At the PBEsol on HSE06 geometries level, a nearest-neighbor S_{O}–Ba_{Hf} pair in monoclinic HfO₂ (charge +1, spin 1/2, on the O site with 3 Hf at a mean 2.08 Å, about C1 symmetry, nucleus: Hf with 7 O at 2.09 to 2.27 Å and 1 S at 2.54 Å, 2.54 Å from the atom with the most spin) (remark: this charge is never the stable one; the isotropic part lacks core polarization) shows an isotropic ¹⁷⁷Hf hyperfine coupling a of -5.29 MHz and an axial ¹⁷⁷Hf hyperfine coupling b (A∥ = a + 2b) of 0.30 MHz.

At the rev-vdW-DF2 level, the reaction Ni(CH2CHCH2)2* → Ni(CH2CHCH2)(CH2CHCH)* + H* on Al/Ni-terminated NiAl(110) precovered with 6.4 CH3 per nm² (0.94 nm² cell) (remark: this method missed its lab check on clean surfaces' barriers; the barrier may be far too high, as the path may not begin at the reactant's lowest pose) shows an activation barrier from the adsorbed reactant of 1.21 eV and an energy of the transition state relative to the gas-phase reactant of 0.62 eV.

At the r2SCAN ΔSCF level, a nearest-neighbor V_{O}–Al_{Si} pair in hafnon (HfSiO₄) (charge +1, atom: O with 1 Al at 1.71 Å and 2 Hf at 2.03 to 2.27 Å, 1.7 Å from the defect) (remark: such values missed their lab check) shows a core-level O 1s binding-energy shift (relative to the perfect crystal) of -0.89 eV, an initial-state part of the O 1s shift (relative to the perfect crystal) of -0.71 eV and a final-state (screening) part of the O 1s shift (relative to the perfect crystal) of -0.18 eV.

According to PBEsol + defect scattering theory, an added P atom in ZrSi₂ [#63] (having taken the site of one Si, which it pushed off) (remark: not checked against measurements; a host atom left its site as it relaxed) has a residual resistivity in the dilute limit (averaged over directions) of 55.8 μΩ cm per at.%.

According to r2SCAN+rVV10 on rev-vdW-DF2 geometries, an ordered monolayer of the alcohol C10H5F17O (R-OH → RO* + H*, R = 1H,1H,2H,2H-perfluorodecyl, H* on a surface anion) on adsorbate-free rutile-type SnO₂(110) (1.86 molecules per nm², 2 per cell) (remark: not checked against measurements; sensitive to the slab's thickness) has a reaction energy per molecule (from the uncoated surface and the gas, negative if favourable) of -2.97 eV.

According to r2SCAN, CH₃ added to a Si dangling bond backed by two N and one O, near the interface between Si₄O₅N₂ and the (001) face of Si (1.9 Å into the amorphous Si4O5N2 from interface 1) (remark: one site in one model; this method missed its lab check) has a C-H bond length (charge state 0) of 1.093 Å, a harmonic C-H stretch wavenumber (charge state 0) of 3072 cm-1, an anharmonic C-H stretch wavenumber (charge state 0) of 2958 cm-1, a harmonic C-D stretch wavenumber (charge state 0) of 2256 cm-1 and an anharmonic C-D stretch wavenumber (charge state 0) of 2194 cm-1.

At the PBEsol on rescaled r2SCAN geometries level, diffusion of interstitial boron in HfC [#225] (remark: not checked against measurements) shows a migration barrier for diffusion in three dimensions (without zero-point energy) of 0.81 eV and a migration barrier for diffusion in three dimensions (with zero-point energy from r2SCAN) of 0.81 eV.

According to CCSD(T)//ωB97X-D3(BJ), gaseous TiCl3(NCO) (name: trichloro(isocyanato)titanium) (remark: not checked against measurements) has a vertical ionization energy of 11.40 eV and an adiabatic ionization energy of 10.97 eV.

At the r2SCAN level, an In atom (with a share of the trapped electrons; neighbours O at 2.06, 2.20, 2.25, 2.26 and 2.42 Å; nearest metal In at 2.93 Å; 3.33 Å from the defect) at an O vacancy holding one H (charge -1; as H on metal; the missing O was bonded to 2 In and 1 Ga; nearest metals Ga at 1.9 Å, In at 2.3 Å, In at 2.3 Å, In at 3.3 Å and In at 3.5 Å) in amorphous multicomponent oxide with In, Ga and Zn cations in a mole ratio of 3:2:1 (remark: a learned potential made the glass; it may ionize in a larger cell; metals trap two of the electrons, and in HSE06 such forms are almost never as stable as charge +1) shows a gain of s electrons in the atom's sphere (relative to the same atom without the defect) of 0.05.

At the HSE06 on r2SCAN geometries level, a Zn atom (neighbours O at 1.87, 1.94 and 2.00 Å; nearest metal In at 2.96 Å; 2.36 Å from the defect) at an O vacancy with one H 2.7 Å away (charge 0; as H on metal; the missing O was bonded to 3 In; the metals nearest to the vacant site are In at 1.7 Å, Zn at 2.4 Å, In at 2.5 Å, Zn at 2.5 Å and Zn at 3.2 Å) in non-crystalline In-Zn oxide of metal composition In:Zn = 2:1 (remark: a learned potential made the glass; the structure isn't a minimum in HSE06; it may ionize in a larger cell; this form is never the stable one in HSE06) shows a net s spin on the atom (in its PAW sphere) of -0.002 electrons, a net p spin on the atom (in its PAW sphere) of 0.010 electrons and a net d spin on the atom (in its PAW sphere) of 0.016 electrons.

According to rev-vdW-DF2//r2SCAN+rVV10, the reaction O-Ta(NMe2)4* + O3 → O-Ta(NMe2)3(NMeCH2-OOOH)* (oxidant's insertion; following O-H* + Ta(NMe2)5 → O-Ta(NMe2)4* + HNMe2; the grafted Ta is bonded to one O of the surface) on α-cristobalite SiO₂(101) terminated by 4.9 non-geminal single silanol groups per nm² (1.63 nm² cell) (remark: not checked against measurements; an electron probably moves on adsorption; the surface has already gained unpaired spins) has an adsorption energy before reaction (negative if bound) of -1.36 eV.

At the r2SCAN-D4/SMD//B3LYP-D4 level, the aqueous cleavage of the Ge-S bond of Ge(OH)3-SGeH3 (a cluster model of sulfur-passivated germanium) by HF (3 further explicit waters, etchant at 1 mol/L, associative path) (remark: this method missed its lab check; no saddle was found, so a constrained structure stands in for it) shows a Gibbs energy of the third transition state relative to the separated reactants (Ge-S breaks, 25 °C) of 56.0 kJ/mol.

At the transition-state theory on PBEsol level, a single In adatom at an A step (with a square microfacet) of Pt(111) (remark: the same calculation in r2SCAN+rVV10 missed its lab check on barriers) shows a rate per path of hopping along the step's foot (25 °C) of 150000 s⁻¹, a rate per path of hopping along the step's foot (100 °C) of 4.6e+06 s⁻¹, a rate per path of hopping along the step's foot (250 °C) of 2.2e+08 s⁻¹ and a rate per path of hopping along the step's foot (400 °C) of 1.9e+09 s⁻¹.

According to r2SCAN+rVV10, the band of the Si-F stretch of F bonded to Ru and Si (mixed with the Si-F stretch of F bonded to Si; one mode per cell) at the reacting site before the step F* + SiF3* → SiF4 (earlier: SiF4 dissociates at its bond to F) on pristine Ru(0001) slab (1.0 nm² cell) has a mean length of the stretching bonds of 1.646 Å, a Cartesian force constant between the bond's two atoms (along the bond) of 19.9 eV/Å² and a share of the named motion in the band of 76 %.

According to PBEsol (partly with r2SCAN force constants) + T-matrix, a K_{C} center in 4H-SiC (4H polytype, hexagonal (h) C site, charge +1, 2 unpaired electrons) (remark: not checked against measurements; the defect's scattering is probably a little low; a charged defect's resonance can depend on the cell's size; leaves out scattering by the defect's spin or reorientation; from a small supercell, whose images affect the defect strongly; sensitive to a small gap between the defect's levels) has a lowest resonant phonon-scattering frequency (sharp or broad, from the scattering phase shifts) of 2.9 THz.

At the HSE06 level, the O interstitial near the interfaces of a Hf₀.₅Zr₀.₅O₂/SiO₂/Si(001) gate stack (0.9 Å into the amorphous SiO2 from interface 1, the upper (001) face of Si against SiO2, bonded to 2 Si at charge +1, bonded to 2 Si at charge -2) (remark: one site in one model; a metastable level; its rebonding leaves an atom further out short of a bond; the defect moves or rebonds away from this site; not converged with the cell's size; this method missed its lab check) shows a vertical level above valence band of Si (charge +1 to 0) of 0.24 eV, a relaxation energy after the vertical transition (charge +1 to 0) of 0.19 eV and a mass-weighted displacement ΔQ between the charge states (+1/0) of 2.6 amu^½ Å.

According to PBEsol ΔSCF on r2SCAN+rVV10 geometries, an N atom (bonded to O, and to 4 Cu of the surface) of intact adsorbed NO on pristine copper (100) substrate (coverage 0.99 per nm²) has a core-level N 1s binding energy (from the Fermi level, calibrated to one measured line) of 399.50 eV.

At the PBE0-D3(BJ) on r2SCAN+rVV10 geometries level, the reaction Si-Si + HCl → Si-Cl + H-Si of one molecule with one Si-Si bond in SiOₓ (amorphous, x = 1.75, cell formula Si₄₀O₇₀) (at one 2.3 Å bond picked for a low product, with the attacked Si bonded to 3 O and 1 Si, and the leaving Si to 3 O and 1 Si at angles of 110°, 110° and 111° to the bond) (remark: the glass is a bond-switching model; the highest of 2 saddles) shows a calculated gap of the cell at Γ (at the transition state) of 5.51 eV.

At the ωB97M-V/C-PCM//B3LYP-D4 level, the aqueous oxidation of the Si-Si bond of Si(OH)F-Si on an edge of a ten-atom cage cut from silicon and capped with H, as on a (100) face (a cluster model of silicon) by ClO⁻ (3 further explicit waters, etchant at 1 mol/L, an alternative to the lowest path found, one-step oxidation) (remark: this method missed its lab check; only the oxidant's O transfer was searched, and its Cl transfer may be much faster) shows a Gibbs energy barrier at 25 °C (largest rise from the reactants or any minimum reached first) of 31.8 kJ/mol.

At the r2SCAN level, an oxygen vacancy near the a-SiO₂/β-Ga₂O₃(010) interface (5.8 Å into the amorphous SiO2 from interface 1, at a site bonded to 2 Si) (remark: one site in one model; a metastable level in HSE06; the same calculation in HSE06 missed its lab check) shows a transition level above valence band of β-Ga2O3 (+1/0) of 0.94 eV.

According to RPBE//rev-vdW-DF2, Cu(acac)2 adsorbed on Al-terminated θ-CuAl2(001) precovered with 3.8 CH3 per nm² (1.83 nm² cell, acac: acetylacetonate) (remark: the same calculation in rev-vdW-DF2 missed its lab check on clean surfaces; the surface itself rearranges; an adsorbed state may be short-lived; it may split as it lands; the search may have missed a lower arrangement of the layer; the clean surface was searched harder than the layer) has a change in adsorption energy from the clean surface (positive if weaker) of 1.05 eV.

At the CCSD(T)//ωB97X-D3(BJ) level, the gas-phase protolysis GeClF3 + HF → GeF4 + HCl shows a reaction enthalpy at 298 K of 5.8 kJ/mol.

According to ωB97M-V/SMD//B3LYP-D4 with no outer waters, aqueous [Ti(C2H8O7P2)(OH)2(H2O)2]²⁺ (octahedral, singlet, ligand bound by 2 phosphoryl O, protonated at alcohol O and phosphoryl O ×4; ligand, in any protonation state: 1-hydroxyethane-1,1-diphosphonate) has an intrinsic atomic orbital charge on Ti of 1.51 e, an intrinsic atomic orbital charge on the 1-hydroxyethane-1,1-diphosphonate ligand of 0.57 e, a mean intrinsic atomic orbital charge per water ligand of 0.21 e, a mean intrinsic atomic orbital charge per hydroxide ligand of -0.25 e and an intrinsic atomic orbital charge on the most positive H of 0.460 e.

At the r2SCAN + one-dimensional multiphonon theory with HSE06 coupling level, a nearest-neighbor V_{Ga}–Hf_{Ga} pair in monoclinic Ga₂O₃ (on the Ga site with 4 O neighbours at a mean 1.84 Å and the Ga site with 4 O neighbours at a mean 1.84 Å, net spin 1 μB at charge -1 and 0 μB at charge -2, in a metastable form at charge -2) (remark: it has rearranged away from the named sites; one charge is never the lowest (negative U); such values missed their lab check badly, and real capture can be far faster) shows a direct multiphonon capture cross-section at 300 K (electron capture at charge -1) of 9.1e-19 cm².

At the transition-state theory on RPBE//r2SCAN+rVV10 level, the etch step CF3I(g) → CF2 (on 1 Ga) + F (on 1 Ga) + I (on 1 P) (CF3I breaking its C-I bond) on GaP (110) surface, no adsorbates (1.25 nm² cell) (remark: not checked against measurements) shows a log10 of the rate of crossing the barrier in s⁻¹ (from the gas at 1 Torr, per free site, 25 °C) of -23.7, a log10 of the rate of crossing the barrier in s⁻¹ (from the gas at 1 Torr, per free site, 250 °C) of -12.7 and a log10 of the rate of crossing the barrier in s⁻¹ (from the gas at 1 Torr, per free site, 600 °C) of -6.6.

At the harmonic transition-state theory on rev-vdW-DF2 level, the reaction SiH2Cl2* → SiH2Cl* + Cl* on Si-terminated IrSi(011) (axes b < a < c) precovered with 8.9 Cl per nm² (1.57 nm² cell) (remark: this method missed its lab check on clean surfaces' barriers; the layer rearranges into a higher form than its reference, and a lower one may exist) shows a log10 of the forward rate constant in s⁻¹ (200 °C) of 3.2, a log10 of the forward rate constant in s⁻¹ (300 °C) of 4.6, a log10 of the forward rate constant in s⁻¹ (400 °C) of 5.5, a log10 of the backward rate constant in s⁻¹ (300 °C, per site at unit coverages) of 6.0 and a log10 of the reaction probability per collision from the gas (300 °C, if the layer doesn't block it) of -8.9.

According to optB88-vdW//rev-vdW-DF2, the reaction Ir(cod)(Cp)* → Ir(Cp)* + cod* on Ir(211) precovered with 5.5 H per nm² (1.82 nm² cell, cod: 1,5-cyclooctadiene) (remark: the same calculation in rev-vdW-DF2 missed its lab check on clean surfaces' barriers; the barrier may be far too high, as the path may not begin at the reactant's lowest pose; the clean surface was searched harder than the layer; DFT didn't follow the whole path; the clean surface's value is doubtful) has an energy of the transition state less that on the clean surface, both relative to the gas of -1.70 eV.

According to r2SCAN+rVV10, individual Ca atom on a free-standing 1H-WSe₂ monolayer in which O occupies one Se site of the upper Se plane (where it lands from above) has a Bader charge of Ca of 1.24 e, a shortest Ca-O distance of 2.15 Å, a shortest Ca-Se distance of 3.04 Å and a shortest Ca-W distance of 3.34 Å.

According to r2SCAN with a full core hole, an O atom (neighbours Ga at 1.85 Å (which has 4 O), Ga at 1.85 Å (4 O), Ga at 1.92 Å (5 O)) in amorphous In-Ga-Zn oxide (In:Ga:Zn = 1:4:1) (defect-free, quenched sample 1, 1 eV broadening, energy scale calibrated to ZnO's measured peak) (remark: such values missed their lab check; a learned potential made the glass) has an onset of the O K-edge absorption (where the cross-section reaches 0.25 Mb) of 533.35 eV, a centroid of the O K-edge absorption (over 528 to 548 eV) of 538.88 eV and a peak energy of the O K-edge absorption (the only peak) of 536.7 eV.

At the r2SCAN+rVV10 level, a Rh_{Mg} center in CdMg₃Te₄ [#215] (an ordered alloy) shows a Bader charge of the Rh atom (defect charge +2) of 0.02 e, a Bader charge of the Rh atom (defect charge 0) of 0.15 e and a Bader charge of the Rh atom (defect charge -1) of 0.01 e.

According to HSE06 on r2SCAN geometries, a Ga atom (bonded to 4 O; 2.70 Å from the defect) at interstitial H (charge -1; as a hydroxyl; nearest metals Zn at 2.2 Å, Zn at 2.5 Å, Ga at 2.7 Å, Ga at 2.8 Å and Ga at 3.0 Å) in non-crystalline Ga-Zn oxide of metal composition Ga:Zn = 1:1 (remark: such values missed their lab check; a learned potential made the glass; metals trap two of the electrons; the sign means little, as η is near 1) has a quadrupole coupling C_Q of ⁷¹Ga of 11.8 MHz.

According to ωB97M-V/SMD//B3LYP-D4 with no outer waters, aqueous [Ti(HPO4)2(OH)2(H2O)]²⁻ (distorted octahedral, singlet, ligand bound by 3 phosphoryl O, protonated at phosphoryl O ×2; ligand, in any protonation state: phosphate) has an intrinsic atomic orbital charge on Ti of 1.46 e, a mean intrinsic atomic orbital charge per HPO4 ligand of -1.41 e, an intrinsic atomic orbital charge on the water ligand of 0.06 e, a mean intrinsic atomic orbital charge per hydroxide ligand of -0.36 e and an intrinsic atomic orbital charge on the most positive H of 0.418 e.